formula; space group; system; method; remark; result
ZnMg₃Ge₂Si₂O₁₂; P1; -; GGA-PBEsol; -; heat of formation -2.42 eV/atom
Sc₈As₂Se₅S; Immm; -; PET-OMAD-S (machine-learned potential); -; average volume per atom 19.4 Å3/atom
MgCrO₄ (magnesium chromate); C2/m; O-site P (P_O) (site 3 of 5), site fraction 1/32; HSE; -; energy of substitution 2.11 eV
(112̄0) OsCoF₆ surface; R3̄; 13.0 Å thick film; r2SCAN+rVV10; doubtful: the reference from which the result counts may be unsound; γ_surf 0.92 J m⁻²
MgC₂ (magnesium acetylide); P4₂/mnm; Mg-site As (As_Mg), site fraction 1/16; HSE; doubtful: the cell's symmetry or starting geometry may have kept it from a lower structure; "calculated max. energy gap near EF 1.539 eV; calculated ε(lowest unoccupied) − ε(highest occupied) 1.539 eV"
post-perovskite magnesium metagermanate; -; Ge-site Fe (Fe_Ge), 25% Fe-doped; GGA-PBEsol; -; "lattice parameter along the a axis 2.818 Å; b-axis lattice constant 9.304 Å; lattice parameter c 6.927 Å; ⟨d⟩ from the doped site to its 6 NNs 1.889 Å; relative change in mean atomic volume -1.028 %"
KCsO₈BrCl; R3m; -; SevenNet-l3i5 (machine-learned potential); -; "Voigt–Reuss–Hill shear modulus 2.76 GPa; isotropic Young's modulus in the Voigt–Reuss–Hill (VRH) scheme 7.71 GPa; largest normal-mode wavenumber at the simulation cell's Brillouin-zone center 1035 cm⁻¹; ΔH_mix relative to CsKO₈Cl₂ (R3̄m) and CsKO₈Br₂ (R3̄m) 1.863 meV/atom; νH 0.394; longitudinal sound velocity vl (polycrystalline) 2.314 km/s"
Rh₂ZrHf₃; P4/mmm; neutral Rh vacancy (V_Rh), 24-atom simulation cell, with respect to the elemental phases; PET-OMat-S (machine-learned potential); -; formation energy 2.61 eV